[HSE06 + SOC] junction between In₀.₁₈₇₅Ga₀.₈₁₂₅P₀.₈₁₂₅Sb₀.₁₈₇₅ and Ge grown on Ge(110) (remark: this method failed a lab check: barrier for electrons): conduction-band edge of Ge above that of In₀.₁₈₇₅Ga₀.₈₁₂₅P₀.₈₁₂₅Sb₀.₁₈₇₅ = -0.305 eV